Simulation summary

crystal, case, method, remark, result
"TiO2:Al (rutile, 2 Al_Ti + 1 V_O in 16 f.u.)", "lowest-energy configuration found, (100) film under +2% biaxial strain, space group P1, ideal rutile axes", DFT-PBEsol, "the same calculation in r2SCAN+rVV10 missed its lab check; the rutile cell can't hold a distortion that may lower it; the cell is polar, so this may be a frozen ferroelectric's response; r2SCAN+rVV10 missed a lab check of how strain shifts anatase's soft mode; undoped rutile TiO2 comes out much too soft", soft-mode frequency ωs in the a direction 90 cm-1; soft TO mode frequency for E ∥ b 85 cm-1; soft-mode frequency (E ∥ c) 142 cm-1; proportion of the ionic dielectric response along a arising from the soft phonon 0.12; fraction of the b-axis ionic permittivity due to the soft mode 0.17; ratio of the soft-mode dielectric strength to the ionic permittivity along c 0.30
amorphous HfO2 surface bearing 6.7 OH groups per nm², "reaction O-H* + HfI4 → O-HfI3* + HI at a full inhibitor layer of bis(dimethylamino)dimethylsilane (bound by SiMe2(NMe2)2 + H* → SiC4H12N* + C2H7N; 1.7 per nm²), slab cell with a surface area of 1.19 nm²", r2SCAN+rVV10, not checked against measurements; includes a rearrangement of the surface; one patch of a glass that a learned potential made; other bonds change too, overall energy change of reaction from isolated reactants to isolated products -2.38 eV